Simulation summary

| Formula | Symmetry | Case | Theory | Net spin on all the C atoms [electrons] | Net spin on all the Si atoms [electrons] |
|---|---|---|---|---|---|
| 4H-SiC | P6$_3$mc | silicon–vacancy complex (SiC–VC), kk configuration on the C sublattice in 4H, -1 charge state, total spin 1/2, near-C1 symmetry | DFT-HSE06 | 0.28 | 0.72 |